wurtzite gallium nitride / r²SCAN / bulk modulus K: 197 GPa; vs expt.: bulk modulus = 200 GPa
Cl6 Cs2 In1 Li1 [#123] / GGA-PBEsol / bulk modulus K: 21 GPa
Hf3 O8 Zr1 [#65] / r²SCAN+rVV10 / bulk modulus K: 228 GPa
Mg1 Pt2 [#227], on the lattice of NaPt2 / PET-OMAD-S (machine-learned potential) / bulk modulus K: 143 GPa
Ge1 O6 Sr2 Ti1 [#225] / PBEsol+U / bulk modulus K: 186 GPa
Al2 Mg3 O6 [#160] / SevenNet-l3i5 (machine-learned potential) / bulk modulus K: 155 GPa
Ni1 Pt1 Si2 Zr1 [#119] / GGA-PBE / bulk modulus K: 174 GPa
Mg2Zn3O5 [Imm2] / MACE-MPA-0 (machine-learned potential) / bulk modulus K: 125 GPa
Al1 In1 N4 Sc2 [#166] / PET-OMat-S (machine-learned potential) / bulk modulus K: 195 GPa
SnSi5C4Ge2 [P3m1] / PET-MAD-S 1.6 (machine-learned potential) / bulk modulus K: 136 GPa
face-centered cubic gold / GGA-PBE / bulk modulus K: 141 GPa; vs expt.: bulk modulus = 167 GPa
moncheite (platinum ditelluride) / PBE+D3(BJ) / bulk modulus K: 72 GPa